First-principles data

We ran revPBE on the (11-20) surface of HgZnTe2 in R3m (9.1 Å film) (remark: doubtful: it includes the strain energy of another functional's geometry) and found that its surface formation energy is 0.06 J/m².
We ran GGA-PBEsol on the (110) surface of Ca1 O4 S1 in No. 216 (t_film = 9.0 Å) and found that its surface formation energy is 0.40 J/m².
When the (110) surface of B2 CoFe in Pm-3m (12.1 Å film) is calculated with LDA (remark: doubtful: it includes the strain energy of another functional's geometry), the surface formation energy is 2.79 J/m².
We ran GGA-PBEsol on the (010) surface of Cd3 S1 Se3 Zn1 in No. 8 (t_film = 10.4 Å) and found that its surface formation energy is 0.28 J/m².
We ran LDA on the (010) surface of ordered Hf₀.₅Ti₀.₅O₂ in No. 14 (t_film = 9.5 Å) (remark: doubtful: it includes the strain energy of another functional's geometry) and found that its surface formation energy is 1.25 J/m².
When the (110) surface of LiNi2Sn in Fm-3m (10.6 Å film) is calculated with GGA-PBEsol (remark: doubtful: it includes the strain energy of another functional's geometry), the surface formation energy is 1.20 J/m².
When the (001) surface of Al1 Ni1 in No. 198 (t_film = 11.6 Å) is calculated with r²SCAN (remark: doubtful: it includes the strain energy of another functional's geometry), the surface formation energy is 1.98 J/m².
We ran GGA-PBE on the (0001) surface of Fe2S3 in R-3c (11.7 Å film) (remark: doubtful) and found that its surface formation energy is 1.14 J/m².
We ran GGA-PBEsol on the (001) surface of FeB-type TiSi in No. 62 (t_film = 9.9 Å) and found that its surface formation energy is 2.70 J/m².
We ran GGA-PBEsol on the (001) surface of CdO in Fm-3m (14.1 Å film) and found that its surface formation energy is 0.68 J/m². Experiment gives CdO (Fm-3m) a mean surface energy of 0.5 J/m² (rough surface enthalpy from heat of dissolution of powder, heat of solution calorimetry).
When the (11-20) surface of HfZrCN in P3m1 (9.6 Å film) is calculated with PET-MAD-S 1.6 (machine-learned potential), the surface formation energy is 2.97 J/m².
We ran GGA-PBEsol on the (112̄0) surface of Ag2 Ba2 Bi1 P1 in No. 187 (t_film = 7.1 Å) and found that its surface formation energy is 0.72 J/m².
When the (110) surface of Si4 Ta1 Ti1 in No. 22 (t_film = 8.3 Å) is calculated with GGA-PBEsol, the surface formation energy is 2.71 J/m².
When the (110) surface of RuPt4 in I4/mmm (7.8 Å film) is calculated with PET-MAD-S 1.6 (machine-learned potential), the surface formation energy is 2.15 J/m².
We ran r²SCAN on the (110) surface of ordered Mg₀.₅Zn₀.₅O in No. 123 (t_film = 17.0 Å) and found that its surface formation energy is 0.95 J/m².
We ran SevenNet-l3i5 (machine-learned potential) on the (100) surface of AlGa2PAs2 in Imm2 (4.0 Å film) and found that its surface formation energy is 0.56 J/m².